Calculated properties

- NH2/NH-terminated β-Si3N4(0001) (6.0 and 6.0 nm⁻², respectively), etch step (*N)2(*NH)SiF + HF(g) + HF(g) → (*N)(*NH)SiF2 + *NH + HF(g) (HF breaking the Si-N back bond (to *N), with a second HF as the proton's relay), surface area of 1.50 nm² per cell: ωB97M-V//r2SCAN+rVV10 (remark: not checked against measurements; a proton is already shared or passed in the adsorbed state) coadsorption energy of the two molecules before reaction (negative = bound) -1.46 eV